With r2SCAN+rVV10, without spin-orbit coupling, over all directions, we obtain for ordered Mg0.25Cd0.25Zn0.5Se (I-42m) a mean electron effective mass of 0.15 electron masses.
With HSE06 with spin-orbit coupling where it matters, over all directions, we obtain for Bi2Zr4O11 (C2/c) a mean electron effective mass of 1.13 electron masses.
With HSE06 with spin-orbit coupling where it matters, over all directions, we obtain for ZnHfN2 (P3m1) a mean electron effective mass of 0.85 electron masses.
Calculations on Ba2Ho(BO3)2Cl (P21/m) with r2SCAN+rVV10 yield a mean electron effective mass of 1.06 electron masses.
With HSE06 with spin-orbit coupling where it matters, over all directions, we obtain for MgAl2GeN4 (I-42m) a mean electron effective mass of 0.42 electron masses.
With HSE06 with spin-orbit coupling where it matters, over all directions, we obtain for scheelite-type CaMoO4 (I41/a) a mean electron effective mass of 2.79 electron masses.
With r2SCAN+rVV10, we obtain for Sr2Ga2O5 (Ima2) a mean electron effective mass of 0.29 electron masses.
With HSE06 with spin-orbit coupling where it matters, over all directions, we obtain for CaGe4O9 (P321) (carriers: electrons) a mean electron effective mass of 0.39 electron masses.
With HSE06 with spin-orbit coupling where it matters, over all directions, we obtain for alumotantite (AlTaO4) a mean electron effective mass of 1.17 electron masses.
With r2SCAN+rVV10, without spin-orbit coupling, over all directions, we obtain for CaGeSe2 (P21/c) a mean electron effective mass of 0.24 electron masses.
With r2SCAN, over all directions, we obtain for CaSn4Te5 (R-3m) a mean electron effective mass of 0.35 electron masses.
With r2SCAN, without spin-orbit coupling, over all directions, we obtain for α-Bi2O3 (P21/c) a mean electron effective mass of 0.79 electron masses.
Calculations on ilmenite-type CdGeO3 with r2SCAN yield a mean electron effective mass of 0.22 electron masses.
Calculations on Pb3O4 (Pbam) with r2SCAN yield a mean electron effective mass of 0.57 electron masses.
Calculations on In6WO12 (R-3) with HSE06 with spin-orbit coupling where it matters, over all directions yield a mean electron effective mass of 0.29 electron masses.
With HSE06 with spin-orbit coupling where it matters, over all directions, we obtain for ZnIn2SnO6 (Ibca) (carriers: electrons) a mean electron effective mass of 0.24 electron masses.